First-principles data

DFT-r2SCAN run on Sr3TiIrO7 [I4mm] finished: mean Ir spin moment together with the spin it induces in its surroundings = 0.95 Bohr magnetons
r2SCAN+U run on NaMnScF6 [P4_2nm] finished: mean Mn spin moment together with the spin it induces in its surroundings = 5 Bohr magnetons
r2SCAN+U run on Fr2CoSiO4 [Cmc2_1] finished: mean Co spin moment together with the spin it induces in its surroundings = 3 Bohr magnetons
DFT-r2SCAN run on stannite-type Cu2FeGeSe4 finished: mean Fe spin moment together with the spin it induces in its surroundings = 4 Bohr magnetons
DFT-r2SCAN run on Zn3Fe2O7 [Cmc2_1] finished: mean Fe spin moment together with the spin it induces in its surroundings = 3.83 Bohr magnetons
r2SCAN+U+rVV10 run on Rb3Cd2MnCl9 [P-3m1] finished: mean Mn spin moment together with the spin it induces in its surroundings = 5 Bohr magnetons
DFT-r2SCAN run on ferric oxychloride [Pmmn] finished: mean Fe spin moment together with the spin it induces in its surroundings = 4.77 Bohr magnetons
r2SCAN+rVV10 run on Na2MnHf2Te6 [C2/m] finished: mean Mn spin moment together with the spin it induces in its surroundings = 5 Bohr magnetons
DFT-r2SCAN run on K2LiAgF6 [Fm-3m] finished: mean Ag spin moment together with the spin it induces in its surroundings = 2 Bohr magnetons
r2SCAN+U run on EuGa2 [Imma] finished: mean Eu spin moment together with the spin it induces in its surroundings = 7.09 Bohr magnetons
r2SCAN+U run on AlTi2VO6 [P1] finished: mean V spin moment together with the spin it induces in its surroundings = 3 Bohr magnetons
r2SCAN+U run on lithium titanium pyrophosphate [P2_1] finished: mean Ti spin moment together with the spin it induces in its surroundings = 1 Bohr magnetons
r2SCAN+U run on Ac3FeO6 [Cmc2_1] finished: mean Fe spin moment together with the spin it induces in its surroundings = 5 Bohr magnetons
r2SCAN+U run on BaMnF5 [P2_12_12_1] finished: mean Mn spin moment together with the spin it induces in its surroundings = 4 Bohr magnetons
DFT-r2SCAN run on Li2RuF6 [P4_2/mnm] finished: mean Ru spin moment together with the spin it induces in its surroundings = 2 Bohr magnetons
DFT-r2SCAN run on Ti3WMn2 [P4/mmm] finished: mean Mn spin moment together with the spin it induces in its surroundings = 2.03 Bohr magnetons
r2SCAN+U run on Ca2MnTiO6 [P2_1/c] finished: mean Mn spin moment together with the spin it induces in its surroundings = 3 Bohr magnetons
r2SCAN+U run on Cu2UO2(PO4)2 [C2/m] finished: mean Cu spin moment together with the spin it induces in its surroundings = 1 Bohr magnetons
DFT-r2SCAN run on TiV4Cr [P4/mmm] finished: mean Cr spin moment together with the spin it induces in its surroundings = 1.36 Bohr magnetons
DFT-r2SCAN run on ScV6Sn4 [R-3m] (remark: With all its spins parallel, the crystal lies 40 meV per spin above this order in r2SCAN, which is far more than in the model. So its spins don't follow the model, and none of these values can be relied on) finished: mean V spin moment together with the spin it induces in its surroundings = 0.89 Bohr magnetons
r2SCAN+U run on EuRh3C [Pm-3m] finished: mean Eu spin moment together with the spin it induces in its surroundings = 42.74 Bohr magnetons
DFT-r2SCAN run on V3Br7Cl [P3m1] finished: mean V spin moment together with the spin it induces in its surroundings = 2.33 Bohr magnetons
DFT-r2SCAN run on K5V3Cl12 [P-62m] finished: mean V spin moment together with the spin it induces in its surroundings = 2.66 Bohr magnetons
DFT-r2SCAN run on YCo4Si2 [P4_2/mnm] finished: mean Co spin moment together with the spin it induces in its surroundings = 1.39 Bohr magnetons
DFT-r2SCAN run on TiMnNiGa [F-43m] finished: mean Mn spin moment together with the spin it induces in its surroundings = 3.49 Bohr magnetons
r2SCAN+U run on La2MnRhO6 [C2/m] finished: mean Mn spin moment together with the spin it induces in its surroundings = 4 Bohr magnetons
DFT-r2SCAN run on SrBiMn2O6 [I4mm] finished: mean Mn spin moment together with the spin it induces in its surroundings = 3.49 Bohr magnetons
r2SCAN+U+rVV10 run on FeBr2·4H2O [P2_1/c] finished: mean Fe spin moment together with the spin it induces in its surroundings = 4 Bohr magnetons
DFT-r2SCAN run on SrMnAsF [P4/nmm] finished: mean Mn spin moment together with the spin it induces in its surroundings = 4.48 Bohr magnetons
DFT-r2SCAN run on Tl2AgMnCl6 [I4/m] finished: mean Mn spin moment together with the spin it induces in its surroundings = 3.99 Bohr magnetons
r2SCAN+rVV10 run on MnC6O2N6H8 [C2/m] finished: mean Mn spin moment together with the spin it induces in its surroundings = 5 Bohr magnetons
r2SCAN+U run on Eu2Nb2O7 [C2/m] finished: mean Eu spin moment together with the spin it induces in its surroundings = 6.99 Bohr magnetons